wurtzite AlSb (P6₃mc, hexagonal), (11-20) facet, slab thickness = 6.5 Å by r2SCAN meta-GGA -> nearest-neighbor distance averaged over all atoms 2.653 Å, slab thickness d between the centres of the outermost atoms 4.822 Å, shortest interatomic distance d_min 2.631 Å